Computed values

With r2SCAN, we obtain for MnAgZnIn (space group P4mm, No. 99) ([110] axis strained by -2.25%, remaining dimensions unchanged) (remark: doubtful) a density of states within about 0.2 eV of the Fermi level of 0.361 states/eV per atom and a spin polarisation near the Fermi level of -35.09 %. Calculations on TiPt6Pd (space group P4/mmm, No. 123) with mTASK yield a density of states within about 0.2 eV of the Fermi level of 0.801 states/eV per atom. With LDA, we obtain for Mg3Ti2 (space group R-3m, No. 166) (using the Mg3Hf2 cell parameters) a density of states within about 0.2 eV of the Fermi level of 0.856 states/eV per atom. Calculations on IrRuCu2Al4 (space group Cmm2, No. 35) with mBEEF yield a density of states within about 0.2 eV of the Fermi level of 0.317 states/eV per atom. Calculations on AuZn5 (space group P-62m) (-0.5% biaxial strain in the (0001) plane) with HSE06 yield a density of states within about 0.2 eV of the Fermi level of 0.149 states/eV per atom, an energy relative to the unstrained cell of 0.320 meV/atom and a mean in-plane stress, positive in tension of -0.593 GPa. Calculations on GaAlNAs (space group P3m1) (at 6 GPa) with LDA yield a density of states within about 0.2 eV of the Fermi level of 0.136 states/eV per atom. With LDA, we obtain for Co3Ga2Ge (space group Cmmm) a density of states within about 0.2 eV of the Fermi level of 0.672 states/eV per atom, a spin polarisation near the Fermi level of 21.08 % and a largest spin moment on one atom of 0.404 μB. With mBEEF, we obtain for W2InSi3 (space group P4mm, No. 99) a density of states within about 0.2 eV of the Fermi level of 0.373 states/eV per atom.